DFT results

Calculations on antiperovskite AlNTi$_3$ (+1.5% biaxial (001) strain at constant perpendicular cell length) with DFT-r2SCAN yield an energy difference ΔE with respect to the unstrained lattice of 6.478 meV atom⁻¹ and a direction-averaged in-plane stress σ$_{ip}$ (positive for tension) of 4.877 GPa.
With SevenNet-0 (machine-learned potential), we obtain for GeO$_4$Zr in #119 (ε$_{biax}$ = +1.5% in the (110) plane) an energy difference ΔE with respect to the unstrained lattice of 3.632 meV atom⁻¹ and a direction-averaged in-plane stress σ$_{ip}$ (positive for tension) of 2.966 GPa.
With DFT-PBE, we obtain for scheelite-type NaO4I in I41/a (+1.5% biaxial strain in the (001) plane) an energy difference ΔE with respect to the unstrained lattice of 0.713 meV atom⁻¹ and a direction-averaged in-plane stress σ$_{ip}$ (positive for tension) of 0.642 GPa.
With DFT-PBE, we obtain for ordered InP$_{0.4}$As$_{0.6}$ in #44 (ε$_{biax}$ = -1% in the (010) plane) an energy difference ΔE with respect to the unstrained lattice of 1.879 meV atom⁻¹ and a direction-averaged in-plane stress σ$_{ip}$ (positive for tension) of -1.071 GPa.